LaMnC in P4/nmm by r2SCAN+rVV10 → energy per unit area required to peel a layer from the bulk 82.9 meV/Å^2
Nb4Rh2Te13 in C2/m by r2SCAN+D4 → energy per unit area required to peel a layer from the bulk 17.9 meV/Å^2, exfoliation energy E_exf (dispersion term omitted) 5.24 meV/Å^2
ordered BiTe0.5S2.5 in Cmcm by r2SCAN+rVV10 → energy per unit area required to peel a layer from the bulk 25.0 meV/Å^2, isolated-layer ionization energy IE (work function if metallic) 5.892 eV, isolated-layer net areal moment density m/A 0 μB per nm², calculated monolayer E_g,dir − E_g 0.00 eV, calculated E_g(monolayer) − E_g(bulk) 0.63 eV
monoclinic tantalum ditelluride in C2/m by vdW-DF-cx → energy per unit area required to peel a layer from the bulk 30.67 meV/Å^2